Computed values

Cu<sub>3</sub>SbTe<sub>4</sub>(010) surface (Pmn2<sub>1</sub>, orthorhombic), 14.6 Å thick | r²SCAN | nearest-neighbor distance averaged over all atoms 2.573 Å | geometric slab thickness excluding atomic radii 12.74 Å | minimum nearest-neighbour distance 2.468 Å
Zn-Al compound ZnAl (P4/nmm, tetragonal), (100) face, 7.0 Å thick | r²SCAN | nearest-neighbor distance averaged over all atoms 2.653 Å | geometric slab thickness excluding atomic radii 5.433 Å | minimum nearest-neighbour distance 2.620 Å
NiWP<sub>2</sub> (nickel tungsten phosphide) (P6<sub>3</sub>/mmc, hexagonal), (10-10) face, 11.5 Å thick | r²SCAN | nearest-neighbor distance averaged over all atoms 2.309 Å | geometric slab thickness excluding atomic radii 10.71 Å | minimum nearest-neighbour distance 2.204 Å
TiTa<sub>2</sub>Ge<sub>6</sub> (titanium tantalum germanide) (C222, orthorhombic), (001) face, 13.5 Å thick | r²SCAN | nearest-neighbor distance averaged over all atoms 2.600 Å | geometric slab thickness excluding atomic radii 11.63 Å | minimum nearest-neighbour distance 2.561 Å
AuAsTe, (010) film, about 8 Å thick (on the ordered crystal's own axes), with Sb for the outermost As | PBEsol | nearest-neighbor distance averaged over all atoms 2.631 Å | vertical height h between the lowest and highest atoms 6.499 Å | distance from a substituted site to the nearest host atom in the film 2.693 Å
Hf<sub>2</sub>Ti<sub>2</sub>Se<sub>5</sub>Te<sub>3</sub> (Pm, monoclinic), 2D sheet, 1-layer-thick film | r2SCAN+D3(BJ) | nearest-neighbor distance averaged over all atoms 2.635 Å | vertical height h between the lowest and highest atoms 3.641 Å | a-axis lattice constant 3.731 Å | b-axis lattice constant 12.95 Å
CdS (cadmium sulfide) (R3m, rhombohedral), (11-20) face, 4.1 Å thick | HSE06 | nearest-neighbor distance averaged over all atoms 2.458 Å | geometric slab thickness excluding atomic radii 2.429 Å | minimum nearest-neighbour distance 2.455 Å
K<sub>6</sub>AsBi(11-20) surface (P-6m2, hexagonal), 5.9 Å thick | r²SCAN | nearest-neighbor distance averaged over all atoms 3.377 Å | geometric slab thickness excluding atomic radii 4.118 Å | minimum nearest-neighbour distance 3.240 Å
Pd-Ni-Al compound Pd<sub>6</sub>NiAl<sub>2</sub> (Fmmm, orthorhombic), (010) face, 10.3 Å thick | r²SCAN | nearest-neighbor distance averaged over all atoms 2.525 Å | geometric slab thickness excluding atomic radii 8.465 Å | minimum nearest-neighbour distance 2.494 Å
ordered Ta<sub>0.2</sub>Nb<sub>0.8</sub>Mn(101) surface (P4/mmm, tetragonal), 8.9 Å thick | r²SCAN | nearest-neighbor distance averaged over all atoms 2.494 Å | geometric slab thickness excluding atomic radii 8.069 Å | minimum nearest-neighbour distance 2.350 Å
Tm2Pd2In (P4/mbm), (100) surface, 3.8 Å film | PBEsol | nearest-neighbor distance averaged over all atoms 2.672 Å | geometric slab thickness excluding atomic radii 2.794 Å | minimum nearest-neighbour distance 2.612 Å
Y<sub>6</sub>GaAs<sub>2</sub> (yttrium gallium arsenide), slab model of the (10-10) surface, thickness: approx. 14 Å, indexing: ordered cell, substitution: Sc for outermost Y | PBEsol | nearest-neighbor distance averaged over all atoms 2.893 Å | vertical height h between the lowest and highest atoms 11.38 Å | distance from a substituted site to the nearest host atom in the film 2.743 Å
V-Pt compound VPt<sub>3</sub>, slab model of the (001) surface, approximately 9 Å in thickness, {0001}-oriented in the parent hexagonal frame, nickel in place of the outermost platinum | PBEsol | nearest-neighbor distance averaged over all atoms 2.454 Å | vertical height h between the lowest and highest atoms 6.232 Å | distance from a substituted site to the nearest host atom in the film 2.407 Å
Co4Pt (I4/m), (110) surface, 12.0 Å film | PBEsol | nearest-neighbor distance averaged over all atoms 2.414 Å | geometric slab thickness excluding atomic radii 10.91 Å | minimum nearest-neighbour distance 2.333 Å
Ni4ZnO5 (Immm), (001) surface, 7.3 Å film | r²SCAN (remark: not the ground state) | nearest-neighbor distance averaged over all atoms 2.017 Å | geometric slab thickness excluding atomic radii 5.778 Å | minimum nearest-neighbour distance 1.992 Å
KTlO<sub>2</sub> (potassium thallium oxide) (R-3m, rhombohedral), (11-20) face, 8.6 Å thick | HSE06 | nearest-neighbor distance averaged over all atoms 2.247 Å | geometric slab thickness excluding atomic radii 7.565 Å | minimum nearest-neighbour distance 2.023 Å
HfNb<sub>2</sub>VC<sub>4</sub> (hafnium niobium vanadium carbide) (I4/mmm, tetragonal), (100) face, 6.6 Å thick | r²SCAN | nearest-neighbor distance averaged over all atoms 2.132 Å | geometric slab thickness excluding atomic radii 4.527 Å | minimum nearest-neighbour distance 1.978 Å
BeHg<sub>4</sub>Te<sub>5</sub> (beryllium mercury telluride) (Cm, monoclinic), (010) face, 6.7 Å thick | HSE06 | nearest-neighbor distance averaged over all atoms 2.639 Å | geometric slab thickness excluding atomic radii 5.026 Å | minimum nearest-neighbour distance 2.381 Å
Ru-Co-Ni-Al compound RuCo<sub>2</sub>Ni<sub>3</sub>Al<sub>6</sub> (P2/m, monoclinic), (100) face, 6.0 Å thick | PBEsol | nearest-neighbor distance averaged over all atoms 2.446 Å | geometric slab thickness excluding atomic radii 4.278 Å | minimum nearest-neighbour distance 2.407 Å
Ag2HgGeSSe3 (Cm), (010) surface, 12.4 Å film | HSE06 | nearest-neighbor distance averaged over all atoms 2.404 Å | geometric slab thickness excluding atomic radii 12.41 Å | minimum nearest-neighbour distance 2.237 Å
Au-Ag-Zn compound Au<sub>2</sub>AgZn<sub>4</sub> (R-3m, rhombohedral), (0001) face, 20.7 Å thick | r²SCAN | nearest-neighbor distance averaged over all atoms 2.592 Å | geometric slab thickness excluding atomic radii 18.93 Å | minimum nearest-neighbour distance 2.534 Å
CdGaSbSe(11-20) surface (R3m, rhombohedral), 19.4 Å thick | HSE06 | nearest-neighbor distance averaged over all atoms 2.554 Å | geometric slab thickness excluding atomic radii 17.97 Å | minimum nearest-neighbour distance 2.394 Å
Ta-W-Mo compound Ta<sub>3</sub>WMo<sub>2</sub> (Cmmm, orthorhombic), (100) face, 11.5 Å thick | r²SCAN | nearest-neighbor distance averaged over all atoms 2.735 Å | geometric slab thickness excluding atomic radii 9.302 Å | minimum nearest-neighbour distance 2.685 Å
BiGaO3 (Pcca), (001) surface, 19.8 Å film | HSE06 | nearest-neighbor distance averaged over all atoms 1.901 Å | geometric slab thickness excluding atomic radii 17.76 Å | minimum nearest-neighbour distance 1.736 Å
Sc-Zr-Al compound Sc<sub>2</sub>ZrAl<sub>5</sub> (I4/mmm, tetragonal), (100) face, 10.2 Å thick | r²SCAN | nearest-neighbor distance averaged over all atoms 2.855 Å | geometric slab thickness excluding atomic radii 8.641 Å | minimum nearest-neighbour distance 2.802 Å
ordered Sr<sub>3</sub>In<sub>0.5</sub>Al<sub>0.5</sub>(100) surface (I4/mmm, tetragonal), 8.6 Å thick | r²SCAN | nearest-neighbor distance averaged over all atoms 3.623 Å | geometric slab thickness excluding atomic radii 6.052 Å | minimum nearest-neighbour distance 3.390 Å
Co<sub>2</sub>PdSi<sub>2</sub> (cobalt palladium silicide) (P4/mbm, tetragonal), (100) face, 6.6 Å thick | r²SCAN | nearest-neighbor distance averaged over all atoms 2.362 Å | geometric slab thickness excluding atomic radii 5.220 Å | minimum nearest-neighbour distance 2.326 Å
Hf2Zr3Se7Te3 (Cm), sheet, 1 layer | r2SCAN+D3(BJ) | nearest-neighbor distance averaged over all atoms 2.714 Å | vertical height h between the lowest and highest atoms 3.793 Å | a-axis lattice constant 3.849 Å | b-axis lattice constant 33.24 Å
CdZn3S4 (R3m), (11-20) surface, 5.8 Å film | HSE06 | nearest-neighbor distance averaged over all atoms 2.311 Å | geometric slab thickness excluding atomic radii 4.456 Å | minimum nearest-neighbour distance 2.251 Å
NbNiAs (Pnma), (100) surface, 12.5 Å film | r²SCAN | nearest-neighbor distance averaged over all atoms 2.433 Å | geometric slab thickness excluding atomic radii 12.33 Å | minimum nearest-neighbour distance 2.237 Å
Pt5PdCu6 (P2/m), (001) surface, 19.5 Å film | r²SCAN | nearest-neighbor distance averaged over all atoms 2.624 Å | geometric slab thickness excluding atomic radii 17.39 Å | minimum nearest-neighbour distance 2.606 Å
PtTeSe<sub>4</sub> (C2/m, monoclinic), 2D sheet, 1-layer-thick film | rVV10 | nearest-neighbor distance averaged over all atoms 2.627 Å | vertical height h between the lowest and highest atoms 3.225 Å | a-axis lattice constant 3.866 Å | b-axis lattice constant 6.688 Å